Computed values

## Ba3Ca2As3 [P63/mcm, no. 193], (0001)-oriented surface
DFT (r2SCAN) results
remark: on (0001), N next to Ba and Ca, H to As, Ba and Ca
barrier to splitting adsorbed NH3 in r2SCAN: 0.80 eV
transition-state energy for splitting NH3 in r2SCAN: -0.1 eV

## Sc6As5Se [R3m], (01-18) surface
DFT (r2SCAN) results
remark: on the ScAs side of (01−18), N next to Sc, H to As and Sc
barrier to splitting adsorbed NH3 in r2SCAN: 0.80 eV
transition-state energy for splitting NH3 in r2SCAN: -0.44 eV

## Ga7Al9SiAs15 [R3m], (10-11) surface
DFT (r2SCAN) results
remark: on the Ga2Al2SiAs3 side of (10−11), N next to Al, H to Si
barrier to splitting adsorbed NH3 in r2SCAN: 0.95 eV
transition-state energy for splitting NH3 in r2SCAN: -0.61 eV
energy of NH3's fragments side by side in r2SCAN: -1.25 eV

## Th4Ge3Bi [R-3m, no. 166], (01-18)-oriented surface
DFT (r2SCAN) results
remark: on (01−18), N next to Th, H to Ge and Th
barrier to splitting adsorbed NH3 in r2SCAN: 1.21 eV
barrier to splitting gaseous NH3 in r2SCAN: 0.10 eV
energy of NH3's fragments side by side in r2SCAN: -0.61 eV
transition-state energy for splitting NH3 in r2SCAN: 0.1 eV

## Y5GaSiS3 [Cm, no. 8], (010)-oriented surface
DFT (r2SCAN) results
remark: on (010), N next to Y, H to Ga and Y
barrier to splitting adsorbed NH3 in r2SCAN: 0.98 eV
transition-state energy for splitting NH3 in r2SCAN: -0.01 eV

## Sc5As4Te [Immm, no. 71], (010)-oriented surface
DFT (r2SCAN) results
remark: on (010), N next to Sc, H to As and Sc
barrier to splitting adsorbed NH3 in r2SCAN: 1.60 eV
barrier to splitting gaseous NH3 in r2SCAN: 0.46 eV
energy of NH3's fragments side by side in r2SCAN: 0.42 eV
transition-state energy for splitting NH3 in r2SCAN: 0.46 eV

## Li4CaO [I4/mmm, no. 139], (001)-oriented surface
DFT (r2SCAN) results
remark: on the CaO side of (001), N next to Ca, H to Ca and O
barrier to splitting adsorbed NH3 in r2SCAN: 0.38 eV
transition-state energy for splitting NH3 in r2SCAN: -0.13 eV

## Ba4ZnO [Cmcm], (100) surface
DFT (r2SCAN) results
remark: on (100), N next to Ba, H to Ba and Zn
barrier to splitting adsorbed NH3 in r2SCAN: 0.82 eV
barrier to splitting gaseous NH3 in r2SCAN: 0.13 eV
energy of NH3's fragments side by side in r2SCAN: -1.67 eV
transition-state energy for splitting NH3 in r2SCAN: 0.13 eV

## Sc4As3Se [I4/mmm, no. 139], (001)-oriented surface
DFT (r2SCAN) results
remark: on the ScAs side of (001), N next to Sc, H to As and Sc
barrier to splitting adsorbed NH3 in r2SCAN: 1.51 eV
barrier to splitting gaseous NH3 in r2SCAN: 0.55 eV
energy of NH3's fragments side by side in r2SCAN: 0.55 eV
transition-state energy for splitting NH3 in r2SCAN: 0.55 eV

## Nd4SmTbTa2N8 [C2/m, no. 12], (241)-oriented surface
DFT (r2SCAN) results
remark: on (241), N next to Nd, H to N and Nd
barrier to splitting adsorbed NH3 in r2SCAN: 0.43 eV

## Sc4GeTe3 [Cmmm, no. 65], (201)-oriented surface
DFT (r2SCAN) results
remark: on (201), N next to Sc, H to Ge and Sc
barrier to splitting adsorbed NH3 in r2SCAN: 1.23 eV
barrier to splitting gaseous NH3 in r2SCAN: 0.17 eV
energy of NH3's fragments side by side in r2SCAN: -0.39 eV
transition-state energy for splitting NH3 in r2SCAN: 0.17 eV

## LuBi [P63/mmc, no. 194], (10-10)-oriented surface
DFT (r2SCAN) results
remark: on (10−10), next to Lu
barrier to splitting adsorbed NH3 in r2SCAN: 1.10 eV
transition-state energy for splitting NH3 in r2SCAN: -0.19 eV

## TiWCo2Ge2 [I-42d, no. 122], (110)-oriented surface
DFT (r2SCAN) results
remark: on (110), N next to Co and Ti, H to Co
barrier to splitting adsorbed NH3 in r2SCAN: 0.56 eV
transition-state energy for splitting NH3 in r2SCAN: -0.95 eV

## GaAl2GeSiAs3 [R3m, no. 160], (11-20)-oriented surface
DFT (r2SCAN) results
remark: on (11−20), N next to Al, H to Si
barrier to splitting adsorbed NH3 in r2SCAN: 0.71 eV
energy of NH3's fragments side by side in r2SCAN: -1.47 eV
transition-state energy for splitting NH3 in r2SCAN: -1.02 eV

## UZr3C4 [I4132], (100) surface
DFT (r2SCAN) results
remark: on (100), N next to Zr, H to C and Zr
barrier to splitting adsorbed NH3 in r2SCAN: 0.68 eV
transition-state energy for splitting NH3 in r2SCAN: -0.15 eV

## HfSiO [P4/nmm], (101) surface
DFT (r2SCAN) results
remark: on (101), N next to Hf, H to Hf and Si
barrier to splitting adsorbed NH3 in r2SCAN: 0.80 eV
transition-state energy for splitting NH3 in r2SCAN: -0.24 eV